First-principles data

Task: estimate the DFT (r2SCAN) result for Fe4CoPt3 (space group I4/mmm).
Answer: density of states at the Fermi level with spin-orbit coupling 0.86 per eV per atom and atomization energy per atom with SOC 5.06 eV/atom

Task: estimate the DFT (r2SCAN) result for MgIrAs (space group Pnma).
Answer: density of states at the Fermi level with spin-orbit coupling 0.34 per eV per atom

Task: estimate the DFT (r2SCAN) result for Ce3RhPt2InPb2 (space group Amm2).
Answer: density of states at the Fermi level with spin-orbit coupling 1.08 per eV per atom

Q: What does DFT (r2SCAN) give for Mg5Au6Sn (space group Cmmm)?
A: The density of states at the Fermi level with spin-orbit coupling is 0.27 per eV per atom.

Task: estimate the DFT (r2SCAN) result for NbAsTe (space group Immm).
Answer: density of states at the Fermi level with spin-orbit coupling 0.48 per eV per atom

Q: What does DFT (r2SCAN) give for TiTaCo2 (space group P4/mmm)?
A: The density of states at the Fermi level with spin-orbit coupling is 0.70 per eV per atom and the atomization energy per atom with SOC is 5.66 eV/atom.

Task: estimate the DFT (r2SCAN) result for SrPtGa (space group P63/mmc).
Answer: density of states at the Fermi level with spin-orbit coupling 0.59 per eV per atom

Q: What does DFT (r2SCAN) give for Au5Bi4 (space group I4/mmm)?
A: The density of states at the Fermi level with spin-orbit coupling is 0.39 per eV per atom.

Task: estimate the DFT (r2SCAN) result for Nb2Au3 (space group I4/mmm).
Answer: density of states at the Fermi level with spin-orbit coupling 0.63 per eV per atom

Task: estimate the DFT (r2SCAN) result for Ba6IrAg2 (space group P21/c).
Answer: density of states at the Fermi level with spin-orbit coupling 0.68 per eV per atom

Task: estimate the r2SCAN+rVV10 result for LaGaSb2 (space group C2221).
Answer: density of states at the Fermi level with spin-orbit coupling 0.22 per eV per atom

Q: What does DFT (r2SCAN) give for BaSrPt2Ga4 (space group Amm2)?
A: The density of states at the Fermi level with spin-orbit coupling is 0.45 per eV per atom.

Q: What does DFT (r2SCAN) give for Ca3Au2Sn4 (space group C2/m)?
A: The density of states at the Fermi level with spin-orbit coupling is 0.38 per eV per atom.

Q: What does DFT (r2SCAN) give for ScHf5 (space group P-62m)?
A: The density of states at the Fermi level with spin-orbit coupling is 0.59 per eV per atom and the atomization energy per atom with SOC is 5.69 eV/atom.

Q: What does DFT (r2SCAN) give for MnPt2Zn2 (space group Cmmm)?
A: The density of states at the Fermi level with spin-orbit coupling is 0.31 per eV per atom and the atomization energy per atom with SOC is 3.80 eV/atom.

Q: What does r2SCAN+rVV10 give for YIn2GeTe4 (space group P2/m)?
A: The density of states at the Fermi level with spin-orbit coupling is 0.37 per eV per atom.

Q: What does r2SCAN+rVV10 give for AmOAt (space group P4/nmm)?
A: The density of states at the Fermi level with spin-orbit coupling is 0.81 per eV per atom.

Q: What does DFT (r2SCAN) give for Li2Tl2IrO6 (space group C2/m)?
A: The density of states at the Fermi level with spin-orbit coupling is 0.26 per eV per atom.

Task: estimate the DFT (r2SCAN) result for Sc4BiSbSe2 (space group P2/m).
Answer: density of states at the Fermi level with spin-orbit coupling 0.50 per eV per atom

Task: estimate the DFT (r2SCAN) result for ThNiCd (space group Cmcm).
Answer: density of states at the Fermi level with spin-orbit coupling 0.46 per eV per atom

Q: What does DFT (r2SCAN) give for Ba2Pt4AuSn3 (space group P-4m2)?
A: The density of states at the Fermi level with spin-orbit coupling is 0.50 per eV per atom.

Q: What does DFT (r2SCAN) give for AcRuIrSi2 (space group I-4m2)?
A: The density of states at the Fermi level with spin-orbit coupling is 0.43 per eV per atom.

Task: estimate the DFT (r2SCAN) result for Ti5TaIn2 (space group I4/mmm).
Answer: density of states at the Fermi level with spin-orbit coupling 0.68 per eV per atom

Q: What does DFT (r2SCAN) give for NpOs2Si2 (space group I4/mmm)?
A: The density of states at the Fermi level with spin-orbit coupling is 0.52 per eV per atom.

Task: estimate the DFT (r2SCAN) result for Ca2RhIr3Si4 (space group P-4m2).
Answer: density of states at the Fermi level with spin-orbit coupling 0.39 per eV per atom and atomization energy per atom with SOC 5.69 eV/atom

Task: estimate the DFT (r2SCAN) result for Ir2Ga9 (space group Pc).
Answer: density of states at the Fermi level with spin-orbit coupling 0.21 per eV per atom

Q: What does DFT (r2SCAN) give for GaSn (space group Pm-3m)?
A: The density of states at the Fermi level with spin-orbit coupling is 0.49 per eV per atom.

Task: estimate the r2SCAN+U result for Sr4FeSnO8 (space group P4/mmm).
Answer: density of states at the Fermi level with spin-orbit coupling 0.04 per eV per atom

Q: What does DFT (r2SCAN) give for AgCuIrF6 (space group P42nm)?
A: The density of states at the Fermi level with spin-orbit coupling is 0.62 per eV per atom.

Task: estimate the DFT (r2SCAN) result for Ca6Au2S (space group P21/c).
Answer: density of states at the Fermi level with spin-orbit coupling 0.63 per eV per atom

Q: What does DFT (r2SCAN) give for Ni5Ir (space group P4/mmm)?
A: The density of states at the Fermi level with spin-orbit coupling is 1.25 per eV per atom and the atomization energy per atom with SOC is 4.82 eV/atom.

Task: estimate the DFT (r2SCAN) result for Ti4MnIr (space group P4/mmm).
Answer: density of states at the Fermi level with spin-orbit coupling 0.97 per eV per atom and atomization energy per atom with SOC 5.08 eV/atom